Calculated properties

Crystal & Space group & System & Method & Remark & Result & observed \\
\hline
Co$_{3}$Sn$_{2}$ & R$\bar{3}$m & - & PBE & - & average DOS within approximately ±0.2 eV of the Fermi level 1.193 states/eV per atom; spin polarisation of the electronic states near the Fermi level -51.99 %; largest atomic spin magnetic moment 0.516 Bohr magnetons & - \\
Si$_{3}$GeSn$_{2}$ & Imm2 & - & SevenNet-0 (machine-learned potential) & - & mean atomic volume 25.4 Å³ per atom & - \\
Na3Cr3GeO8 & P2/m & +2% uniaxial strain along [010], other dimensions held & PBEsol & - & calculated band-gap energy 1.44 eV & - \\
LiAuTe & Fddd & - & r2SCAN & without LO-TO splitting & maximum zone-center phonon frequency (no LO-TO splitting) 299 cm⁻¹ & - \\
Au$_{2}$CoSn & P$\bar{6}$m2 & - & PET-OMat-S (machine-learned potential) & not the ground state; doubtful: it relaxed to a cell whose proportions differ from the given one's by over 8% & mean atomic volume 20.4 Å³ per atom & - \\
ZrMoN$_{2}$ & P$\bar{3}$m1 & - & MACE-MPA-0 (machine-learned potential) & - & heat of formation -0.74 eV per atom & - \\
titanium monoaluminide & R$\bar{3}$m & - & AM05 & - & heat of formation -0.19 eV per atom & TiAl (P4/mmm): formation enthalpy = -75 kJ/mol, or -0.39 eV/atom \\
Ta$_{2}$TiVC$_{4}$ & C2/m & under uniaxial strain of -1.2% in the [010] direction & PET-OMAD-S (machine-learned potential) & - & E$_{strain}$ 1.925 meV atom⁻¹; stress along the uniaxial loading direction (positive for tension) -4.893 GPa & - \\
Ag3In & P-3m1 & +2.4% biaxial strain in the (0001) plane & PBEsol & doubtful & ⟨v$_{F}$⟩ 10.92 10⁵ m/s; E$_{strain}$ 9.847 meV atom⁻¹ & - \\
ordered Cd$_{0.5}$Zn$_{0.5}$S & P3m1 & under uniaxial strain of +1% in the [0001] direction & HSE06@PBE & - & calculated band-gap energy 2.37 eV & - \\
BaCaNb2O6 & P4/mmm & +1.5% uniaxial strain along [100] & optB88-vdW & - & average DOS within approximately ±0.2 eV of the Fermi level 0.250 states/eV per atom & - \\
FePtNi$_{2}$ & R$\bar{3}$m & +1% strain along [0001], no Poisson relaxation & PBEsol & - & calculated band-gap energy 0.00 eV & - \\
bismuth antimonide & P2/c & biaxial ε$_{∥}$ = +1%, (001) plane & PBEsol & - & mean atomic volume 33.0 Å³ per atom & - \\
Au$_{3}$Ag$_{4}$In$_{5}$ & P3m1 & biaxial ε$_{∥}$ = -0.5%, (0001) plane & PBE+D3(BJ) & - & (0001) out-of-plane strain 0.418 % & - \\
LiPSe$_{2}$ & Cc & - & PBEsol & - & mass density 4.042 g/cm^3; nearest-neighbor distance averaged over all atoms 2.377 Å; unit-cell edge length a 12.00 Å; cell length b 5.401 Å; c 5.399 Å; β (conventional cell) 113.1 ° & - \\
EuCdO2 & P6322 & - & PBE+U & - & heat of formation -2.06 eV per atom & - \\
ruthenium diselenide & Pnnm & - & PBE+D3(BJ) & - & mass density 7.905 g/cm^3; nearest-neighbor distance averaged over all atoms 2.448 Å; unit-cell edge length a 4.862 Å; cell length b 5.961 Å; c 3.754 Å; smallest separation between any ruthenium atom and another atom 2.448 Å & RuSe2 (pyrite, Pa-3): density = 8.25 g/cm³ \\
C49 titanium disilicide & - & biaxial ε$_{∥}$ = -0.75%, (001) plane & TPSS & doubtful: the average over energy may be far from the value at the Fermi level itself, and can even change the other way & average DOS within approximately ±0.2 eV of the Fermi level 0.257 states/eV per atom & - \\
Li$_{2}$SbBiO$_{6}$ & R3 & - & MACE-MPA-0 (machine-learned potential) & without LO-TO splitting & maximum zone-center phonon frequency (no LO-TO splitting) 579 cm⁻¹ & - \\
antifluorite dilithium telluride & Fm$\bar{3}$m & - & PBE & - & unit-cell edge length a 6.515 Å; mass density 3.399 g/cm^3; nearest-neighbor distance averaged over all atoms 2.821 Å; minimum first-shell coordination distance d$_{min}$ of Li 2.821 Å; longest center-to-vertex distance in the Li coordination polyhedron 2.821 Å & a = 6.5 Å (fluorite, X-ray diffraction), density = 3.39 g/cm³ (fluorite, X-ray) \\
ordered Ga$_{0.8}$Al$_{0.2}$P & Cm & biaxial ε$_{∥}$ = +2%, (001) plane & PBE & - & harmonic average of the effective mass of holes over crystal directions 0.218 m_e; E$_{strain}$ 7.440 meV atom⁻¹; direction-averaged in-plane stress σ$_{ip}$ (positive for tension) 2.876 GPa & - \\
ordered Mg$_{0.375}$Cd$_{0.375}$Zn$_{0.25}$O & Pmm2 & biaxial ε$_{∥}$ = -3%, (001) plane & r2SCAN & - & electron effective mass 0.25 m_e & - \\
MnFe$_{5}$Se$_{6}$ & P$\bar{3}$m1 & biaxial ε$_{∥}$ = +2.4%, (0001) plane & HSEsol & - & total magnetic moment per atom 0.75 μ_B/atom & - \\
Li$_{2}$AuGe & F$\bar{4}$3m & - & PET-MAD-S 1.6 (machine-learned potential) & - & Voigt–Reuss–Hill shear modulus 36.99 GPa; isotropic Young's modulus in the Voigt–Reuss–Hill (VRH) scheme 94.08 GPa; elastic modulus C$_{11}$ 86.72 GPa; elastic modulus C$_{12}$ 59.69 GPa; elastic modulus C$_{44}$ 70.55 GPa; Hill-averaged Poisson ratio 0.272 & - \\
ScInAl$_{2}$O$_{6}$ & P$\bar{3}$m1 & - & r2SCAN & - & calculated band-gap energy 3.63 eV & - \\
cubic SrVO$_{3}$ & - & - & PBE & - & mass density 5.385 g/cm^3; nearest-neighbor distance averaged over all atoms 2.090 Å; unit-cell edge length a 3.860 Å; V-site bond length averaged over the 6 nearest neighbours 1.930 Å & a = 3.841 Å (perovskite, powder diffraction) \\
tritin tetranitride & P31c & - & PBEsol & - & mean atomic volume 16.9 Å³ per atom & - \\
Au$_{2}$HgSnSe$_{4}$ & I$\bar{4}$2m & - & MACE-MPA-0 (machine-learned potential) & without LO-TO splitting & maximum zone-center phonon frequency (no LO-TO splitting) 177 cm⁻¹ & - \\
ordered In$_{0.5}$Al$_{0.5}$P$_{0.5}$Sb$_{0.5}$ & P3m1 & - & LAK & - & heat of formation -0.38 eV per atom & - \\
PtPdNi$_{2}$Ge$_{4}$ & Pm & biaxial ε$_{∥}$ = -2%, (001) plane & PBEsol & doubtful: the average over energy may be far from the value at the Fermi level itself, and can even change the other way & average DOS within approximately ±0.2 eV of the Fermi level 0.317 states/eV per atom & - \\
LiNbO3-type magnesium titanium trioxide & R3c & - & r2SCAN & - & harmonic average of the effective mass of holes over crystal directions 1.903 m_e & - \\
ScBa$_{2}$Cu$_{3}$O$_{7}$ & Pmmm & at 8 GPa & PBE & - & average DOS within approximately ±0.4 eV of the Fermi level 0.274 states/eV per atom & - \\